Computed values

r2SCAN meta-GGA run on FeNi4Zn3 (P4/mmm, tetragonal) finished: energy relative to competing phases = 25 meV per atom, cohesion energy = 3.65 eV per atom, density of states at the Fermi energy = 0.48 per eV per atom
r²SCAN+rVV10 run on AgCuI2 (I-42d, tetragonal) (remark: with spin-orbit coupling) finished: energy relative to competing phases = 31 meV per atom